Simulation summary

Compound & Symmetry & Functional & Formation energy [eV per atom] \\
\hline
Ti$_4$N$_3$ & C2/m, No. 12 & DFT-r2SCAN & -1.75 \\